| Crystal | Symmetry | Method | ΔHf [eV/atom] | observed |
|---|---|---|---|---|
| Ti3Nb3HgIn | P4mm, tetragonal | DFT (r2SCAN) | -0.12 | - |
| CaIrH3 | Pm-3m | DFT (r2SCAN) | -0.56 | - |
| Au2SnSb3 | R-3, rhombohedral | r2SCAN+rVV10 | -0.06 | - |
| Cu3TeI | Pmm2 | r2SCAN+rVV10 | 0.07 | - |
| KOCN (potassium cyanate) | P-3m1, trigonal | DFT (r2SCAN) | -1.06 | - |
| Cs2W2O7 | C2/c | DFT (r2SCAN) | -2.33 | - |
| CeNi4Ga | Cmmm, orthorhombic | DFT (r2SCAN) | -0.44 | - |
| BaSnCl4 | Amm2 | DFT (r2SCAN) | -2.02 | - |
| Ni(OH)2 (nickel hydroxide) | P4_12_12, tetragonal | DFT (r2SCAN) | -1.08 | Ni(OH)2 (P-3m1): formation enthalpy = -129.1 kcal/mol (298 K, EMF and calorimetry) |
| CsBeAs | P6_3/mmc, hexagonal | r2SCAN+rVV10 | -0.49 | - |
| SrRh2O4 | P2_1/m, monoclinic | DFT (r2SCAN) | -1.60 | - |
| Sr2GaSnN | P2_1/m, monoclinic | r2SCAN+rVV10 | -0.82 | - |